Crystal	System	Theory	Remark	Result
complex of WCl$_{4}$I with AlClI$_{2}$ formed when WCl$_{5}$ and AlI$_{3}$ exchange ligands in the gas phase	spin doublet	PBE0-D3(BJ)//ωB97X-D3(BJ)	not checked against measurements; strong spin-orbit coupling is left out	enthalpy at 298 K relative to the separated reactants -118.3 kJ/mol
the gas-phase dissociative ionization e⁻ + W(NtBu)2(NMe2)2 → W(NtBu)(NMe2)2⁺ + NtBu + 2 e⁻	-	ωB97M-V//ωB97X-D3(BJ)	not checked against measurements	thermochemical threshold energy at 0 K 11.04 eV
amorphous In-Ga-Zn oxide (In:Ga:Zn = 1:1:2)	O atom (of a hydroxyl; neighbours In at 2.17 Å (which has 5 O), Zn at 2.26 Å (6 O), In at 2.27 Å (5 O); H at 0.971 Å; 0.97 Å from the defect) at interstitial H (charge +1; as a hydroxyl; nearest metals In at 2.5 Å, In at 2.6 Å, Zn at 2.7 Å, In at 2.8 Å and Zn at 2.8 Å)	r2SCAN with half a core hole	such values missed their lab check; a learned potential made the glass	shift of the onset of the O K-edge absorption (relative to the same atom without the defect) 2.24 eV; shift of the centroid of the O K-edge absorption (relative to the same atom without the defect) 1.41 eV
hydroxylated m-ZrO$_{2}$($\bar{1}$11), bridging OH coverage 4.5 nm⁻²	reaction Ru(tmm)(CO)3 → Ru(tmm)(CO)2* + CO (Ru(tmm)(CO)3 = tricarbonyl(trimethylenemethane)ruthenium) at a full inhibitor layer of butanethiol (bound by BuSH + OH* → C4H9S* + H2O; 3.0 per nm²), less one molecule per cell,, surface cell area 1.33 nm²	r2SCAN+rVV10	not checked against measurements; other bonds change too	reaction energy (from the separated reactants to the adsorbed products) 0.18 eV; reaction energy (from the separated reactants to the separated products) 0.60 eV